substitutional Zn on the Ti site in amorphous TiSi, avg. over sites / RPBE on r2SCAN geometries (remark: not checked against measurements; a learned potential made the glass; some hops end in hardly any well; only 2 sites gave a value; sites were chosen for an easy hop of the host's atom) / migration barrier into a neighboring Ti vacancy 0.19 eV
Ge on Ti's site in amorphous Ti42Si8N50, mean over sites / RPBE on r2SCAN geometries (remark: not checked against measurements; a learned potential made the glass; other atoms move most in some hops; some hops don't start from their lowest state; sites were chosen for an easy hop of the host's atom) / migration barrier into a neighboring Ti vacancy 0.52 eV / activation energy offset from titanium self-diffusion by vacancy hopping (migration energy difference minus vacancy binding energy) -0.76 eV